Compound  Case  Functional  Remark  Result
bond scission in Ta(CH3)2* to give Ta(CH3)* and CH3* on the N-terminated ε-TaN(10-11) slab  -  r2SCAN+rVV10//rev-vdW-DF2  the same calculation in rev-vdW-DF2 missed its lab check  activation barrier relative to the adsorbed reactant 0.71 eV
MeSO3H adsorbed on amorphous HfO2 with 6.7 OH per nm²  coverage 0.84 per nm², reacted: split into CH3SO3 (on Hf) and H (on O), 1 O-H bond opened  rev-vdW-DF2//r2SCAN+rVV10  not checked against measurements; one small patch, and a learned potential made the glass; other products may be lower  adsorption energy of the reacted state relative to the gas-phase molecule (negative if exothermic) -1.95 eV
interstitial O at the coincidence interface of tetragonal MoSi2(110) with two sheets of graphene  area per solute 0.71 nm², commensurate at 4:13 surface cells, twist angle of 13.9°, in-plane strains of 2.1% and 1.8% in the graphene  r2SCAN+rVV10  not checked against measurements; an idealized interface, with no sites tried inside the graphene  free-surface segregation energy from an interstitial site in bulk MoSi2 (negative if bound) (solute on the graphene fracture surface) -0.28 eV
the gas-phase oxidative addition WCp2 + NH3 → WH(NH2)Cp2  -  PW6B95-D3(BJ)//ωB97X-D3(BJ)  the same calculation in ωB97M-V missed its lab check on activation energies; strong spin-orbit coupling is left out  enthalpy barrier at 298 K with respect to the free reactants on the singlet potential energy surface 22.9 kJ mol⁻¹
gas-phase reaction P(NMe2)3 + H2O → P(NMe2)2(OH) + HNMe2  -  transition-state theory on CCSD(T)//PBE0-D3(BJ)  not checked against measurements; the barrier from the reactants' complex may be much higher  log10 of the pseudo-first-order rate coefficient (s⁻¹) at 200 °C under 100 Pa of the co-reactant -12.4; log10 of the pseudo-first-order rate coefficient (s⁻¹) at 300 °C under 100 Pa of the co-reactant -9.9; log10 of the pseudo-first-order rate coefficient (s⁻¹) at 400 °C under 100 Pa of the co-reactant -8.1
dissociative attachment process e + PbF3 → F + PbF2⁻ in the gas phase  -  PBE0-D3(BJ)//ωB97X-D3(BJ)  not checked against measurements  thermodynamic energy threshold E_thr at 0 K 0.18 eV
silicon (Si)  complex of substitutional germanium and interstitial carbon, charge +1, spin 1/2, about Cs symmetry, nucleus: Si with 1 C at 1.85 Å and 3 Si at 2.34 to 2.45 Å, 1.85 Å from the atom with the most spin  HSE06  sensitive to the k-mesh  net unpaired spin inside the atomic Voronoi polyhedron 0.012 electrons; atomic s spin population ρ_s (PAW sphere) -0.004 electrons; l = 1 component of the spin population in the atom's PAW sphere -0.009 electrons; d-orbital spin population in the atom's PAW sphere 0.011 electrons
one Al atom adsorbed on free-standing monolayer h-BN perforated by a six-atom (one-ring) hole  adsorption configuration, supercell of 66 atoms excluding the adatom  r2SCAN+rVV10  -  HOMO energy relative to the vacuum level on the atom's side -5.15 eV; LUMO energy relative to the vacuum level on the atom's side -4.00 eV